{"formula": "SnGeC2", "case": "sheet", "xc": "SevenNet-0 (machine-learned potential)", "remark": "doubtful: the cell and its end members may not have kept one structure", "energy of mixing from GeC and SnC as such sheets [meV/atom]": 16.44}